Simulation summary

Compound & Space group & Method & Result \\
\hline
Li$_{4}$MnTe$_{4}$ & I$\bar{4}$2m & PBEsol & density of states N(E) averaged over approximately E$_{F}$ ± 0.2 eV 0.374 states/eV per atom; spin polarization ratio near the Fermi energy 99.99 %; elastic constant C$_{11}$ 25.47 GPa; elastic constant C$_{12}$ 27.34 GPa; elastic constant C$_{13}$ 15.26 GPa; elastic constant C$_{33}$ 16.31 GPa \\
Cd$_{2}$Ge$_{3}$ & C2/m & PBEsol & density of states N(E) averaged over approximately E$_{F}$ ± 0.2 eV 0.437 states/eV per atom \\